| Formula | Case | Theory | Remark | Ga 1s BE shift (initial state only) vs. mean Ga BE of the defect-free film [eV] | Initial-state gallium 1s core-electron binding energy minus that of the same atom without the defect [eV] |
|---|---|---|---|---|---|
| InGaZnO4 with an amorphous structure | Ga atom (bonded to 4 O and 1 H; to 4 O without the defect; 1.68 Å from the defect) at interstitial H (charge -1; as H on metal; nearest metals Zn at 1.6 Å, Ga at 1.7 Å, Zn at 3.0 Å, Zn at 3.2 Å and Ga at 3.3 Å) | r2SCAN | not checked against measurements; a learned potential made the glass; usually not the lowest form at this charge; without the cell's charged background, about 0.2 eV higher per unit of positive charge; with the core hole its sign may differ | -0.08 | -0.11 |